Calculated properties

- amorphous Ga-Zn oxide (Ga:Zn = 1:1), O atom (neighbours Ga at 1.80 Å (which has 4 O), Zn at 1.91 Å (4 O), Zn at 1.95 Å (5 O)), defect-free, quenched sample 6: r2SCAN meta-GGA (remark: not checked against measurements; a learned potential made the glass) initial-state ΔBE(O 1s) vs. the O mean in the defect-free film -0.51 eV
- am-Ga2O3, O atom (bonded to 3 Ga; to 4 Ga without the defect; 2.51 Å from the defect) at interstitial H (charge -1; as a hydroxyl; nearest metals Ga at 2.4 Å, Ga at 2.5 Å, Ga at 2.7 Å, Ga at 2.9 Å and Ga at 3.2 Å): r2SCAN meta-GGA (remark: not checked against measurements; a learned potential made the glass; metals trap two of the electrons; includes a lasting rearrangement of the glass; without the cell's charged background, about 0.2 eV higher per unit of positive charge; with the core hole its sign may differ) initial-state ΔBE(O 1s) vs. the O mean in the defect-free film -0.09 eV, initial-state O 1s core-level binding energy shift relative to the same atom in the defect-free structure -1.39 eV
- non-crystalline In-Ga oxide of metal composition In:Ga = 2:1, O atom (bonded to 2 In and 1 Ga; 3.07 Å from the defect) at an O vacancy (charge +2; the missing O was bonded to 4 In; nearest metals In at 2.3 Å, In at 2.4 Å, In at 2.5 Å, In at 2.8 Å and In at 3.0 Å): r2SCAN meta-GGA (remark: not checked against measurements; a learned potential made the glass; without the cell's charged background, about 0.2 eV higher per unit of positive charge; with the core hole its sign may differ) initial-state ΔBE(O 1s) vs. the O mean in the defect-free film -0.04 eV, initial-state O 1s core-level binding energy shift relative to the same atom in the defect-free structure 0.42 eV
- melt-quenched amorphous InGaZnO4 (quench rate 3 K/ps), O atom (bonded to 1 In and 2 Ga; 3.91 Å from the defect) at interstitial H (charge -1; as a hydroxyl; nearest metals Ga at 2.4 Å, Zn at 2.4 Å, In at 2.5 Å, In at 2.8 Å and Ga at 3.3 Å): r2SCAN meta-GGA (remark: not checked against measurements; a learned potential made the glass; it may ionize in a larger cell; metals trap two of the electrons, and in HSE06 such forms are almost never as stable as charge +1; includes a lasting rearrangement of the glass; without the cell's charged background, about 0.2 eV higher per unit of positive charge; with the core hole its sign may differ) initial-state ΔBE(O 1s) vs. the O mean in the defect-free film -0.07 eV, initial-state O 1s core-level binding energy shift relative to the same atom in the defect-free structure 0.00 eV
- amorphous InGaZnO_x (In/Ga/Zn molar ratio 3/2/1), O atom (bonded to 1 In and 2 Ga; 2.73 Å from the defect) at an O vacancy holding two H (charge +2; as one H on metal and a hydroxyl; the missing O was bonded to 2 In and 2 Ga; nearest metals Ga at 1.7 Å, In at 2.3 Å, In at 2.4 Å, Ga at 2.6 Å and In at 3.5 Å): r2SCAN meta-GGA (remark: not checked against measurements; a learned potential made the glass; without the cell's charged background, about 0.2 eV higher per unit of positive charge; with the core hole its sign may differ) initial-state ΔBE(O 1s) vs. the O mean in the defect-free film 0.32 eV, initial-state O 1s core-level binding energy shift relative to the same atom in the defect-free structure 0.06 eV
- non-crystalline In-Zn oxide of metal composition In:Zn = 5:1, O atom (bonded to 2 In and 1 Zn; 3.66 Å from the defect) at interstitial H (charge -1; as H on metal; nearest metals In at 1.9 Å, In at 1.9 Å, In at 3.1 Å, In at 3.3 Å and Zn at 3.4 Å): r2SCAN meta-GGA (remark: not checked against measurements; a learned potential made the glass; usually not the lowest form at this charge; without the cell's charged background, about 0.2 eV higher per unit of positive charge; with the core hole its sign may differ) initial-state ΔBE(O 1s) vs. the O mean in the defect-free film -0.24 eV, initial-state O 1s core-level binding energy shift relative to the same atom in the defect-free structure -0.03 eV
- amorphous In-Ga oxide (In:Ga = 1:2), O atom (bonded to 3 Ga; 3.30 Å from the defect) at interstitial H (charge -1; as H on metal; nearest metals Ga at 1.5 Å, Ga at 2.8 Å, Ga at 3.0 Å, Ga at 3.3 Å and In at 3.4 Å): r2SCAN meta-GGA (remark: not checked against measurements; a learned potential made the glass; usually not the lowest form at this charge; without the cell's charged background, about 0.2 eV higher per unit of positive charge; with the core hole its sign may differ) initial-state ΔBE(O 1s) vs. the O mean in the defect-free film 0.21 eV, initial-state O 1s core-level binding energy shift relative to the same atom in the defect-free structure 0.02 eV
- amorphous Ga-Zn oxide (Ga:Zn = 1:2), O atom (bonded to 4 Zn; 2.60 Å from the defect) at an O vacancy (charge +2; the missing O was bonded to 1 Ga and 2 Zn; nearest metals Zn at 1.9 Å, Ga at 2.2 Å, Zn at 2.6 Å, Ga at 3.2 Å and Ga at 3.9 Å): r2SCAN meta-GGA (remark: not checked against measurements; a learned potential made the glass; includes a lasting rearrangement of the glass; without the cell's charged background, about 0.2 eV higher per unit of positive charge; with the core hole its sign may differ) initial-state ΔBE(O 1s) vs. the O mean in the defect-free film 0.08 eV, initial-state O 1s core-level binding energy shift relative to the same atom in the defect-free structure 0.30 eV
- amorphous In-Zn oxide (In:Zn = 1:2), O atom (bonded to 1 In and 3 Zn; to 5 Zn without the defect; 3.77 Å from the defect) at interstitial H (charge -1; as a hydroxyl; nearest metals Zn at 2.5 Å, Zn at 2.5 Å, In at 2.7 Å, In at 2.9 Å and Zn at 3.0 Å): r2SCAN meta-GGA (remark: not checked against measurements; a learned potential made the glass; it may ionize in a larger cell; metals trap two of the electrons, and in HSE06 such forms are almost never as stable as charge +1; includes a lasting rearrangement of the glass; without the cell's charged background, about 0.2 eV higher per unit of positive charge; with the core hole its sign may differ) initial-state ΔBE(O 1s) vs. the O mean in the defect-free film 0.02 eV, initial-state O 1s core-level binding energy shift relative to the same atom in the defect-free structure -0.55 eV
- amorphous In-Ga-Zn oxide (In:Ga:Zn = 3:1:1), O atom (bonded to 2 Ga and 1 Zn; 2.64 Å from the defect) at an O vacancy (charge 0; the missing O was bonded to 2 In and 1 Ga; nearest metals In at 1.6 Å, Ga at 1.7 Å, In at 2.2 Å, In at 3.1 Å and Zn at 3.5 Å): r2SCAN meta-GGA (remark: not checked against measurements; a learned potential made the glass; with the core hole its sign may differ) initial-state ΔBE(O 1s) vs. the O mean in the defect-free film 0.49 eV, initial-state O 1s core-level binding energy shift relative to the same atom in the defect-free structure 0.19 eV
- amorphous In-Ga-Zn oxide (In:Ga:Zn = 2:1:3), O atom (bonded to 1 Ga and 3 Zn; 3.18 Å from the defect) at an O vacancy (charge +2; the missing O was bonded to 3 In and 1 Zn; nearest metals In at 2.3 Å, In at 2.3 Å, In at 2.4 Å, Zn at 2.8 Å and Zn at 3.3 Å): r2SCAN meta-GGA (remark: not checked against measurements; a learned potential made the glass; without the cell's charged background, about 0.2 eV higher per unit of positive charge; with the core hole its sign may differ) initial-state ΔBE(O 1s) vs. the O mean in the defect-free film 0.23 eV, initial-state O 1s core-level binding energy shift relative to the same atom in the defect-free structure -0.13 eV
- non-crystalline Ga-Zn oxide of metal composition Ga:Zn = 5:1, O atom (bonded to 3 Ga; 3.99 Å from the defect) at an O vacancy (charge 0; the missing O was bonded to 3 Ga; nearest metals Ga at 1.3 Å, Ga at 1.4 Å, Ga at 3.0 Å, Ga at 3.2 Å and Ga at 3.5 Å): r2SCAN meta-GGA (remark: not checked against measurements; a learned potential made the glass; includes a lasting rearrangement of the glass; with the core hole its sign may differ) initial-state ΔBE(O 1s) vs. the O mean in the defect-free film 0.56 eV, initial-state O 1s core-level binding energy shift relative to the same atom in the defect-free structure 0.09 eV
- amorphous InGaZnO_x (In/Ga/Zn molar ratio 1/1/4), O atom (bonded to 1 Ga and 2 Zn; to 1 Ga and 3 Zn without the defect; 2.63 Å from the defect) at interstitial H (charge -1; as a hydroxyl; nearest metals Ga at 2.4 Å, Ga at 2.6 Å, Ga at 2.6 Å, Zn at 2.7 Å and Zn at 2.8 Å): r2SCAN meta-GGA (remark: not checked against measurements; a learned potential made the glass; it may ionize in a larger cell; metals trap two of the electrons, and in HSE06 such forms are almost never as stable as charge +1; includes a lasting rearrangement of the glass; without the cell's charged background, about 0.2 eV higher per unit of positive charge; with the core hole its sign may differ) initial-state ΔBE(O 1s) vs. the O mean in the defect-free film -0.11 eV, initial-state O 1s core-level binding energy shift relative to the same atom in the defect-free structure -0.08 eV
- non-crystalline Ga-Zn oxide of metal composition Ga:Zn = 2:1, O atom (bonded to 1 Ga and 2 Zn; 1.96 Å from the defect) at an O vacancy (charge +2; the missing O was bonded to 2 Ga and 1 Zn; nearest metals Ga at 1.9 Å, Ga at 2.0 Å, Zn at 2.0 Å, Zn at 3.2 Å and Ga at 3.3 Å): r2SCAN meta-GGA (remark: not checked against measurements; a learned potential made the glass; includes a lasting rearrangement of the glass; without the cell's charged background, about 0.2 eV higher per unit of positive charge; with the core hole its sign may differ) initial-state ΔBE(O 1s) vs. the O mean in the defect-free film -0.28 eV, initial-state O 1s core-level binding energy shift relative to the same atom in the defect-free structure 0.54 eV
- amorphous InGaZnO_x (In/Ga/Zn molar ratio 4/1/1), O atom (bonded to 2 In and 1 Zn; 3.46 Å from the defect) at interstitial H (charge +1; as a hydroxyl; nearest metals Ga at 2.7 Å, In at 2.7 Å, In at 2.8 Å, In at 2.9 Å and In at 3.0 Å): r2SCAN meta-GGA (remark: not checked against measurements; a learned potential made the glass; includes a lasting rearrangement of the glass; without the cell's charged background, about 0.2 eV higher per unit of positive charge; with the core hole its sign may differ) initial-state ΔBE(O 1s) vs. the O mean in the defect-free film 0.25 eV, initial-state O 1s core-level binding energy shift relative to the same atom in the defect-free structure 0.26 eV
- amorphous InGaZnO_x (In/Ga/Zn molar ratio 5/1/3), O atom (bonded to 4 In; 2.78 Å from the defect) (the higher in shift of 2 such) at an O vacancy (charge 0; the missing O was bonded to 4 In; nearest metals In at 1.8 Å, In at 1.9 Å, In at 1.9 Å, In at 3.6 Å and In at 3.7 Å): r2SCAN meta-GGA (remark: not checked against measurements; a learned potential made the glass; with the core hole its sign may differ) initial-state ΔBE(O 1s) vs. the O mean in the defect-free film 0.41 eV, initial-state O 1s core-level binding energy shift relative to the same atom in the defect-free structure 0.18 eV